DFT results

Within r²SCAN, Sc(Er) in elpasolite Cs₂NaErCl₆ (1 out of 4) (remark: doubtful: the cells may be in different spin or electronic states, so their differences needn't come from the stated change) is found to have a density of states within about 0.4 eV of the Fermi energy of 0.211 states/eV per atom.
Within PBEsol, HfTiSi (#157) is found to have a density of states within about 0.4 eV of the Fermi energy of 0.654 states/eV per atom.
V(Sr)⁰ in SrPd₂ZnGa (#119) (25-atom simulation cell) was studied in HSE06, where its density of states within about 0.4 eV of the Fermi energy equals 0.347 states/eV per atom.
Au(Ni) in WNi₄ (#12) (1 out of 24) was studied in HISS, where its density of states within about 0.4 eV of the Fermi energy equals 0.438 states/eV per atom.